formula  space group  case  theory  remark  E_form [eV per atom]
Al9MoNbTaTi4  Pmmm  -  DFT-LDA  -  -0.35
Bi4Se3S2Te  Cm  -  revTPSS  doubtful: it includes the strain energy of another functional's geometry  -0.33
SnSi5C6  Cm  -  DFT-LDA  doubtful: it includes the strain energy of another functional's geometry  -0.04
β-Y2Si2O7  C2/m  -  SevenNet-0 (machine-learned potential)  -  -3.26
Mo4Se7S  R3m  two-dimensional structure, 1 layer  MACE-MPA-0+D3(BJ) (machine-learned potential)  -  -0.64
ullmannite-type PdSbS  -  -  DFT (PBEsol)  doubtful: it includes the strain energy of another functional's geometry  -0.45
In3AgNa2S6  C2/m  -  PET-OMat-S (machine-learned potential)  -  -0.71
SnHfO4  Cmmm  -  SevenNet-0+D3(BJ) (machine-learned potential)  -  -2.71